SrCa2CuF8 (space group P-1), at 300 K
functional: DFT-r2SCAN
κ_L ∥ a (within one 100 nm grain): 1.5 W/mK
single-grain lattice thermal conductivity κ_l (b axis, 100 nm grain): 1.6 W/mK
c-axis lattice thermal conductivity of a single 100 nm grain: 1.6 W/mK

olivine-type CaMnGeO4
functional: r2SCAN+U and HSE06
frequency ω of the strongest infrared-active mode: 338 cm⁻¹
infrared intensity I_IR of the strongest IR-active phonon: 572 km/mol
total infrared intensity: 3810 km/mol
highest LO frequency of the IR-active modes: 814 cm⁻¹